DFT results

t-ZrO2:Co (P42/nmc) with 6.25% Co on the cation sublattice and 3.12% charge-compensating V_O on the O sublattice, zero pressure, one Zr30Co2O62 SQS by r2SCAN (remark: the same calculation in r2SCAN+rVV10 missed its lab check) => mean static permittivity (at fixed strain) 43.5, lowest principal static permittivity (at fixed strain) 20.4, middle principal static permittivity (at fixed strain) 49.8, highest principal static permittivity (at fixed strain) 60.3
monoclinic (P21/c) ZrO2 with Ge on 6.25% of the cation sites, clamped to the polar phase's (001) plane at -3% biaxial strain, in its own lowest orientation, one quasi-random Zr30Ge2O64 cell by PBEsol (remark: not checked against measurements) => mean static permittivity (at fixed strain) 19.6, static permittivity normal to the film (at fixed strain, with its long axis along the film's normal and its twofold axis in the film's plane) 16.5, mean optical permittivity 5.31, lowest principal static permittivity (at fixed strain) 16.4, middle principal static permittivity (at fixed strain) 20.6, highest principal static permittivity (at fixed strain) 21.9
perovskite-type SrTiO3 in which barium replaces 4 of the strontium atoms in 8 formula units, one quasi-random cell, (001) film at +3% biaxial strain, space group Ama2, pseudocubic axes a ≤ b, single domain at 0 K and fixed strain by PBEsol (remark: the same calculation in r2SCAN+rVV10 missed its lab check; for one orientation of the dopants; the cell is polar, so this may be a frozen ferroelectric's response; omits the quantum motion that keeps real SrTiO3 non-polar) => mean static permittivity 48.0, static permittivity normal to the film 69.5, static permittivity along a 37.3, static permittivity along b 37.3, static permittivity along c 69.5
(Lu, Ta)-codoped t-Hf0.5Zr0.5O2 (P42/nmc) with dopants on 12.5% and 12.5% of cation sites, respectively, zero pressure, one Hf12Zr12Lu4Ta4O64 SQS by PBEsol (remark: the same calculation in r2SCAN+rVV10 missed its lab check) => mean static permittivity (at fixed strain) 40.8, lowest principal static permittivity (at fixed strain) 23.5, middle principal static permittivity (at fixed strain) 46.5, highest principal static permittivity (at fixed strain) 52.3
tetragonal (P42/nmc) HfO2 with La on 6.25% of the cation sites, compensating vacancies on 1.56% of the O sites and uncompensated vacancies on 1.56% of the O sites, stress-free, one quasi-random Hf30La2O62 cell by r2SCAN+rVV10 (remark: this method missed its lab check; the tetragonal cell is distorted, and is tetragonal only on average) => mean static permittivity (at fixed strain) 33.8, lowest principal static permittivity (at fixed strain) 23.4, middle principal static permittivity (at fixed strain) 31.3, highest principal static permittivity (at fixed strain) 46.7
HfO2:Nb,N (P21/c monoclinic) with 3.12% cation-site Nb and 1.56% anion-site N, zero pressure, one Hf31NbO63N SQS by PBEsol => mean static permittivity (at fixed strain) 18.8, lowest principal static permittivity (at fixed strain) 15.1, middle principal static permittivity (at fixed strain) 19.6, highest principal static permittivity (at fixed strain) 21.5
m-Hf0.5Zr0.5O2 (space group P21/c) with substitutional Al at 6.25% and Y at 6.25% of cation sites plus charge-compensating vacancies at 3.12% of O sites, zero pressure, one Hf14Zr14Al2Y2O62 SQS by LDA => mean static permittivity (at fixed strain) 18.0, lowest principal static permittivity (at fixed strain) 15.5, middle principal static permittivity (at fixed strain) 18.7, highest principal static permittivity (at fixed strain) 19.7
monoclinic (P21/c) HfO2 with N on 9.38% of the anion sites and compensating vacancies on 4.69% of the O sites, stress-free, Hf32O55N6 cell by r2SCAN+rVV10 => mean static permittivity (at fixed strain) 18.2, lowest principal static permittivity (at fixed strain) 16.1, middle principal static permittivity (at fixed strain) 18.8, highest principal static permittivity (at fixed strain) 19.6
m-Hf0.5Zr0.5O2 (space group P21/c) with substitutional Gd at 6.25% and Sc at 6.25% of cation sites plus charge-compensating vacancies at 3.12% of O sites, zero pressure, one Hf14Zr14Gd2Sc2O62 SQS by r2SCAN => mean static permittivity (at fixed strain) 18.5, lowest principal static permittivity (at fixed strain) 15.7, middle principal static permittivity (at fixed strain) 19.0, highest principal static permittivity (at fixed strain) 20.7
tetragonal polymorph of HfO2 (P42/nmc) with cerium replacing 12.5% of the host cations, epitaxial constraint: polar phase (001), biaxial strain +2%, orientation of lowest energy for this phase, 1 SQS, Hf28Ce4O64 by r2SCAN+rVV10 (remark: this method missed its lab check; the tetragonal cell is distorted, and is tetragonal only on average) => mean static permittivity (at fixed strain) 19.1, static permittivity normal to the film (at fixed strain, with its fourfold axis in the film's plane) 20.6, lowest principal static permittivity (at fixed strain) 15.0, middle principal static permittivity (at fixed strain) 20.5, highest principal static permittivity (at fixed strain) 21.7
monoclinic (P21/c) Hf0.5Zr0.5O2 with Ga on 6.25% of the cation sites and compensating vacancies on 1.56% of the O sites, clamped to the polar phase's (001) plane at -2% biaxial strain, in its own lowest orientation, one quasi-random Hf15Zr15Ga2O63 cell by r2SCAN (remark: not checked against measurements) => mean static permittivity (at fixed strain) 18.3, static permittivity normal to the film (at fixed strain, with its long axis along the film's normal and its twofold axis in the film's plane) 16.0, mean optical permittivity 4.68, lowest principal static permittivity (at fixed strain) 15.4, middle principal static permittivity (at fixed strain) 19.4, highest principal static permittivity (at fixed strain) 20.1
polar orthorhombic (Pca21) ZrO2 with Zn on 3.12% of the cation sites and compensating vacancies on 1.56% of the O sites, (111) film at -2% biaxial strain, one quasi-random Zr31ZnO63 cell by r2SCAN (remark: not checked against measurements) => mean static permittivity (at fixed strain) 24.9, static permittivity normal to the film (at fixed strain) 26.4, mean optical permittivity 4.99, static permittivity along the long axis a (at fixed strain) 20.7, static permittivity along b (at fixed strain) 25.6, static permittivity along the polar axis c (at fixed strain) 28.4
superlattice built from repeated rutile TiO2/SnO2 (100) bilayers, 5 and 1 cation planes in turn, stress-free, space group P2, the ideal rutile cell's axes, single domain at 0 K and fixed strain by PBEsol (remark: the same calculation in r2SCAN+rVV10 missed its lab check; the rutile cell can't hold a distortion that may lower it; functionals disagree on whether it's polar; the cell is polar, so this may be a frozen ferroelectric's response; undoped rutile TiO2 comes out much too soft) => mean static permittivity 136, static permittivity normal to the layers 57.7, static permittivity along a 57.7, static permittivity along b 102, static permittivity along c 248
polar orthorhombic (Pca21) ZrO2 with La on 6.25% of the cation sites and compensating vacancies on 1.56% of the O sites, (001) film at -3% biaxial strain, one quasi-random Zr30La2O63 cell by PBEsol (remark: not checked against measurements) => mean static permittivity (at fixed strain) 25.8, static permittivity normal to the film (at fixed strain) 29.8, mean optical permittivity 5.50, static permittivity along the long axis a (at fixed strain) 21.7, static permittivity along b (at fixed strain) 26.0, static permittivity along the polar axis c (at fixed strain) 29.8
tetragonal (P42/nmc) Hf0.5Zr0.5O2 co-doped with Gd on 12.5% and Ge on 6.25% of the cation sites, with compensating vacancies on 3.12% of the O sites, zero pressure, one Hf13Zr13Gd4Ge2O62 SQS by r2SCAN (remark: the same calculation in r2SCAN+rVV10 missed its lab check; the tetragonal cell is distorted, and is tetragonal only on average) => mean static permittivity (at fixed strain) 33.3, lowest principal static permittivity (at fixed strain) 25.2, middle principal static permittivity (at fixed strain) 35.2, highest principal static permittivity (at fixed strain) 39.5
Ba-doped polar orthorhombic ZrO2 (Pca2₁) with Ba on 6.25% of cation sites and charge-compensating vacancies on 3.12% of O sites, (111) film, in-plane biaxial strain 0%, a single quasi-random Zr30Ba2O62 configuration by r2SCAN+rVV10 (remark: not checked against measurements) => mean static permittivity (at fixed strain) 25.8, static permittivity normal to the film (at fixed strain) 26.7, mean optical permittivity 4.98, static permittivity along the long axis a (at fixed strain) 22.7, static permittivity along b (at fixed strain) 25.6, static permittivity along the polar axis c (at fixed strain) 29.0
perovskite CaTiO3 with 1 N for O and 1 F for O in 8 formula units, lowest arrangement found, stress-free, space group P1, pseudocubic axes a ≤ b ≤ c, single domain at 0 K and fixed strain by r2SCAN+rVV10 with PBEsol's Born charges and ε∞ (remark: this method missed its lab check; functionals disagree on how polar it is; the cell is polar, so this may be a frozen ferroelectric's response; r2SCAN+rVV10 overestimates undoped CaTiO3's permittivity) => mean static permittivity 148, static permittivity along a 114, static permittivity along b 159, static permittivity along c 170
m-phase HfO2 (P21/c) containing yttrium at 6.25% and tantalum at 6.25% of all cations, epitaxial constraint: polar phase (001), biaxial strain -2%, orientation of lowest energy for this phase, 1 SQS, Hf28Y2Ta2O64 by LDA (remark: not checked against measurements) => mean static permittivity (at fixed strain) 17.1, static permittivity normal to the film (at fixed strain, with its long axis along the film's normal and its twofold axis in the film's plane) 14.5, mean optical permittivity 5.06, lowest principal static permittivity (at fixed strain) 14.2, middle principal static permittivity (at fixed strain) 18.0, highest principal static permittivity (at fixed strain) 19.1
Hf0.5Zr0.5O2:La (12.5 cat%) in the monoclinic P21/c phase with compensating V_O on 3.12% of sites, zero pressure, one Hf14Zr14La4O62 SQS by r2SCAN => mean static permittivity (at fixed strain) 20.2, lowest principal static permittivity (at fixed strain) 17.4, middle principal static permittivity (at fixed strain) 20.7, highest principal static permittivity (at fixed strain) 22.5
Mn-doped polar orthorhombic HfO2 (Pca2₁) with Mn on 3.12% of cation sites and charge-compensating vacancies on 1.56% of O sites, zero pressure, one Hf31MnO63 SQS by LDA => mean static permittivity (at fixed strain) 21.1, static permittivity along the long axis a (at fixed strain) 18.9, static permittivity along b (at fixed strain) 22.8, static permittivity along the polar axis c (at fixed strain) 21.5
t-Hf0.5Zr0.5O2:Ca (P42/nmc) with 3.12% Ca on the cation sublattice and 1.56% charge-compensating V_O on the O sublattice, epitaxial constraint: polar phase (111), biaxial strain 0%, orientation of lowest energy for this phase, 1 SQS, Zr16Hf15CaO63 by LDA (remark: the same calculation in r2SCAN+rVV10 missed its lab check; functionals disagree widely) => mean static permittivity (at fixed strain) 44.1, static permittivity normal to the film (at fixed strain, with its fourfold axis at about 55° to the film's normal) 46.5, lowest principal static permittivity (at fixed strain) 20.7, middle principal static permittivity (at fixed strain) 50.5, highest principal static permittivity (at fixed strain) 61.0
ZrO2:Gd (6.25 cat%) in the monoclinic P21/c phase with compensating V_O on 1.56% of sites, epitaxial constraint: polar phase (111), biaxial strain +2%, orientation of lowest energy for this phase, 1 SQS, Zr30Gd2O63 by LDA (remark: not checked against measurements) => mean static permittivity (at fixed strain) 20.5, static permittivity normal to the film (at fixed strain, with its long axis at about 55° to the film's normal, its twofold axis at about 55° to the film's normal and the normal within its obtuse angle) 20.9, mean optical permittivity 5.38, lowest principal static permittivity (at fixed strain) 17.8, middle principal static permittivity (at fixed strain) 21.5, highest principal static permittivity (at fixed strain) 22.3
m-phase HfO2 (P21/c) containing aluminum at 6.25% and tantalum at 6.25% of all cations, epitaxial constraint: polar phase (001), biaxial strain -2%, orientation of lowest energy for this phase, 1 SQS, Hf28Al2Ta2O64 by r2SCAN+rVV10 (remark: not checked against measurements) => mean static permittivity (at fixed strain) 17.3, static permittivity normal to the film (at fixed strain, with its long axis along the film's normal and its twofold axis in the film's plane) 14.9, mean optical permittivity 4.62, lowest principal static permittivity (at fixed strain) 14.5, middle principal static permittivity (at fixed strain) 18.6, highest principal static permittivity (at fixed strain) 18.9
polar o-ZrO2 co-doped with cation-site Y (12.5%) and anion-site F (6.25%), zero pressure, one Zr28Y4O60F4 SQS by r2SCAN => mean static permittivity (at fixed strain) 24.5, static permittivity along the long axis a (at fixed strain) 21.2, static permittivity along b (at fixed strain) 25.7, static permittivity along the polar axis c (at fixed strain) 26.7
Gd-doped polar orthorhombic HfO2 (Pca2₁) with Gd on 12.5% of cation sites and charge-compensating vacancies on 3.12% of O sites, (111) film, in-plane biaxial strain +2%, a single quasi-random Hf28Gd4O62 configuration by r2SCAN (remark: not checked against measurements; the polar phase is strongly distorted) => mean static permittivity (at fixed strain) 27.8, static permittivity normal to the film (at fixed strain) 27.3, mean optical permittivity 4.55, static permittivity along the long axis a (at fixed strain) 21.2, static permittivity along b (at fixed strain) 26.8, static permittivity along the polar axis c (at fixed strain) 35.5
tetragonal (P42/nmc) HfO2 with La on 12.5% of the cation sites and compensating vacancies on 3.12% of the O sites, clamped to the polar phase's (111) plane at 0% biaxial strain, in its own lowest orientation, one quasi-random Hf28La4O62 cell by r2SCAN+rVV10 (remark: this method missed its lab check; the tetragonal cell is distorted, and is tetragonal only on average; nearer to cubic than to tetragonal) => mean static permittivity (at fixed strain) 30.0, static permittivity normal to the film (at fixed strain, with its fourfold axis at about 55° to the film's normal) 26.7, lowest principal static permittivity (at fixed strain) 24.1, middle principal static permittivity (at fixed strain) 24.8, highest principal static permittivity (at fixed strain) 41.1
Si-substituted Pca2₁ ZrO2, 6.25% of cation sites, (001) film, in-plane biaxial strain -2%, a single quasi-random Zr30Si2O64 configuration by PBEsol (remark: not checked against measurements) => mean static permittivity (at fixed strain) 30.1, static permittivity normal to the film (at fixed strain) 39.5, mean optical permittivity 5.42, static permittivity along the long axis a (at fixed strain) 20.6, static permittivity along b (at fixed strain) 30.2, static permittivity along the polar axis c (at fixed strain) 39.5
perovskite-phase LaAlO3, (111)-oriented film under -2% biaxial strain, space group C2/m, pseudocubic axes with a ≤ b ≤ c, single domain, 0 K, constant strain by r2SCAN+rVV10 with PBEsol's Born charges and ε∞ (remark: not checked against measurements; its symmetry isn't settled) => mean static permittivity 23.3, static permittivity normal to the film 25.3, static permittivity along a 23.3, static permittivity along b 23.3, static permittivity along c 23.3
polar orthorhombic (Pca21) Hf0.5Zr0.5O2 with Sb on 6.25% of the cation sites and compensating vacancies on 1.56% of the O sites, stress-free, one quasi-random Hf15Zr15Sb2O63 cell by PBEsol => mean static permittivity (at fixed strain) 25.4, static permittivity along the long axis a (at fixed strain) 23.0, static permittivity along b (at fixed strain) 27.3, static permittivity along the polar axis c (at fixed strain) 26.1
O-deficient orthorhombic Pca2_1 ZrO2 with uncompensated vacancies on 6.25% of the O sites, fully relaxed Zr32O60 supercell by PBEsol (remark: not checked against measurements) => mean static permittivity (at fixed strain) 26.2, mean optical permittivity 6.75, static permittivity along the long axis a (at fixed strain) 23.6, static permittivity along b (at fixed strain) 28.1, static permittivity along the polar axis c (at fixed strain) 27.0
Pca2_1 HfO2:Y with 6.25% Y on the cation sublattice and 1.56% compensating plus 3.12% uncompensated V_O on the O sublattice, zero pressure, one Hf30Y2O61 SQS by PBEsol (remark: not checked against measurements; an electronic state is unsure) => mean static permittivity (at fixed strain) 22.4, mean optical permittivity 5.53, static permittivity along the long axis a (at fixed strain) 20.2, static permittivity along b (at fixed strain) 24.0, static permittivity along the polar axis c (at fixed strain) 22.9
t-HfO2:Sc (P42/nmc) with 12.5% Sc on the cation sublattice and 3.12% charge-compensating V_O on the O sublattice, epitaxial constraint: polar phase (111), biaxial strain 0%, orientation of lowest energy for this phase, 1 SQS, Hf28Sc4O62 by LDA (remark: the same calculation in r2SCAN+rVV10 missed its lab check; the tetragonal cell is distorted, and is tetragonal only on average) => mean static permittivity (at fixed strain) 29.9, static permittivity normal to the film (at fixed strain, with its fourfold axis at about 55° to the film's normal) 27.1, lowest principal static permittivity (at fixed strain) 20.9, middle principal static permittivity (at fixed strain) 31.7, highest principal static permittivity (at fixed strain) 37.0